DFT results

ωB97M-V//ωB97X-D3(BJ) gives the gas-phase dissociation GaCl3(NCMe)⁺ → GaCl2(NCMe)⁺ + Cl (NCMe: acetonitrile) (remark: not checked against measurements) a dissociation energy (T = 0 K) of 0.84 eV.

r²SCAN-D4//ωB97X-D3(BJ) gives the gas-phase dissociative electron attachment e⁻ + AcOnBu → CH3CH2CH2CHOC(O)CH3⁻ + H (parent molecule: butyl acetate) (remark: not checked against measurements) a thermochemical threshold E_th(0 K) of 3.52 eV.

scalar-relativistic MP2 gives a free pair of neutral carbon and tin atoms (lowest electronic state found, relative to the separate atoms) (remark: not checked against measurements) a V(r = 1 Å) of 48.27 eV, a V(r = 1.1 Å) of 29.86 eV, a V(r = 1.2 Å) of 17.82 eV, a V(r = 1.3 Å) of 9.869 eV, a V(r = 1.4 Å) of 4.681 eV and a V(r = 1.5 Å) of 1.391 eV.

DFT-PBEsol gives cubic silicon in Fd-3m, No. 227 (in shear on (001) along [110], other stresses relaxed) (remark: not checked against measurements) a critical engineering shear strain at the stress peak of 24.5 %.

rev-vdW-DF2 gives the bond scission of adsorbed HCOO that gives CO2* and H* on molybdenum (110) a transition-state C–H bond length for the bond being broken of 1.59 Å, an absolute value of the transition-state imaginary frequency, frozen slab of 775 cm-1, a q_Bader(ads) at the TS of -1.40 e and a change in forward activation energy on including zero-point energy of -0.17 eV.

DFT (LDA) gives wurtzite ZnO containing 33.3 at.% calcium relative to total cations (stress-free, one quasi-random Zn32Ca16O48 cell) (remark: not checked against measurements) a longitudinal wave velocity along the c axis at constant electric displacement of 5.89 km s⁻¹.

r²SCAN+rVV10 predicts that O2 on unpassivated C54-TiSi2(001) (coverage 0.64 per nm², reacted: split into 2 × O (on Si and Ti), 1 O-O bond opened) (remark: not checked against measurements; the thin slab distorts; the surface is metastable, as it has a lower form; other products may be lower) has an E_ads for reactive adsorption from the gas phase (negative if exothermic) of -8.28 eV.

transition-state theory on r²SCAN+rVV10 predicts that the reaction [C4H9S]* + Ru(tmm)(CO)3 → [C4H9S]Ru(tmm)(CO)2* + CO (Ru(tmm)(CO)3 = tricarbonyl(trimethylenemethane)ruthenium) at a full inhibitor layer of butanethiol (bound by BuSH → C4H9S* + ½ H2; 5.4 per nm²) on bare Pt(111) (1.67 nm² cell, gas at 10 Pa) (remark: not checked against measurements; from a constrained structure, not a true saddle; with estimated vibrations) has a log10 of the frequency factor for reaction of the adsorbed molecule in s⁻¹ at 250 °C of 11.8 and a decadic logarithm of the rate coefficient in s⁻¹ for reaction out of the adsorbed state at 250 °C of -35.6.

rev-vdW-DF2 predicts that the CH2CH2CH2CHCH ring adsorbed on Ru(10-15) has a nearest surface Ru distance from adsorbate C of 2.11 Å, a nearest surface Ru distance from adsorbate H of 1.95 Å, a longest C-C bond length in the adsorbate of 1.54 Å and a d(C–H) in the adsorbate of 1.17 Å.

HSE06 on r²SCAN geometries predicts that an In atom (with a share of the trapped electrons; neighbours O at 2.28 and 2.30 Å; nearest metal Zn at 3.39 Å; 3.65 Å from the defect) at an O vacancy holding one H (charge -1; as H on metal; the missing O was bonded to 2 In and 1 Ga; nearest metals Ga at 1.6 Å, In at 2.3 Å, Ga at 3.3 Å, In at 3.6 Å and In at 3.7 Å) in InGaZnO4 (amorphous, low density, 4.75 g/cm³) (remark: such values missed their lab check, which had only other elements; a learned potential made the glass; metals trap two of the electrons, and in HSE06 such forms are almost never as stable as charge +1) has a quadrupole coupling constant C_Q of ¹¹⁵In of 296 MHz and a η_Q of 0.16.

ωB97M-V//r²SCAN+rVV10 predicts that the reaction Al* + 3 F* + Sn(acac)2(g) → Al vacancy + AlF2(acac)(g) + SnF(acac)(g) at a top Al atom (originally bonded to 5 F) on α-AlF3(01-12) at its fivefold site (1.92 nm² cell) (remark: r2SCAN+rVV10 missed its lab check on which materials etch) has a ΔE_overall per atom removed of 4.10 eV.

r²SCAN-D4//ωB97X-D3(BJ) gives the gas-phase dissociative ionization e⁻ + Mo(O)MeCl → MoMeCl⁺ + O + 2 e⁻ (remark: not checked against measurements) a thermochemical threshold E_th(0 K) of 14.81 eV.

rev-vdW-DF2 predicts that interstitial H in the Cu(111) subsurface (2.0 H atoms/nm², most stable site up to 2.15 Å deep) has a H vibrational frequency (lowest of three modes, frozen lattice) of 514 cm-1, a frequency ν of the second stiffest of the three localized H modes with the host held fixed of 804 cm-1 and a highest of the three vibrational frequencies of H (host atoms fixed) of 807 cm-1.

ωB97X-D3(BJ) predicts that the ligand redistribution TaF5(g) + TiCl4(g) → TaClF4(g) + TiCl3F(g) has a ΔS_rxn at 298 K and 1 bar of 19.9 J/(mol K) and a zero-point energy correction to the reaction enthalpy of 0.2 kJ mol⁻¹.

r²SCAN+rVV10 predicts that a freestanding HfO2 membrane with (101) faces and 2 cation layers, derived from the tetragonal P42/nmc polymorph (indexed on a 3.6 × 3.6 × 5.2 Å cell, with 4 × (O replaced by 2 F) on each face per 45 Å² cell) (remark: not checked against measurements; the film left that phase as it relaxed, and what it became depends on the search; the phase may yet survive in DFT) has an area-normalized excess energy ΔE/2A (average of both faces, relative to the crystal and free HF and H2O at 0 K) of -1.174 J m⁻², an energy above the monoclinic bulk (space group P21/c), with HF and H2O referenced to the free molecules at 0 K of -691.1 meV per cation, a reaction energy relative to the bare film per O replaced by 2 F, consuming HF and releasing H2O (negative if favorable) of -1.850 eV and an abs(E_vac(top face) − E_vac(bottom face)) of 0.00 eV.

r²SCAN+rVV10 gives a parallel bilayer of ZrS2 on H-MoTe2 with its upper layer shifted 5/6 of the cell's long diagonal from AbA AbC stacking (sites lettered from the bottom, anions in capitals, strained to a common lattice, AbA BcA is at 1/3) (remark: not checked against measurements; rough, as the gap is nearly or fully closed) an energy with respect to AbA BcA stacking of 57.21 meV per unit cell, a van der Waals gap (distance between facing atomic planes) of 3.606 Å and an electrostatic potential jump from the vacuum below to the vacuum above of -285.4 mV.